{"compound": "BaRuIrP2", "space_group": "I-4m2, No. 119", "system": "99Ru Mössbauer parameters", "method": "r2SCAN", "Ru isomer shift δ (vs. Ru metal) [mm/s]": -0.44, "quadrupolar coupling constant at the Ru nucleus [mm/s]": 0.11, "EFG tensor eigenvalue Vzz for Ru [×10²¹ V/m²]": 1.42, "EFG asymmetry parameter η at the Ru site": 0.00}